DFT results

Q: What does HSE06 ΔSCF on r2SCAN+rVV10 geometries give for a C atom (bonded to 2 H and C, and to Hf of the surface) of intact adsorbed C2H4 on bare monoclinic HfO2(001) (coverage 0.95 per nm²) (remark: its lab check passed, but had no case like this; the surface is metastable, as it has a lower form; a bond of the surface opens)?
A: The C 1s core-level binding energy (CLBE, from the surface's pre-adsorption vacuum level, aligned to one measured peak) is 288.78 eV.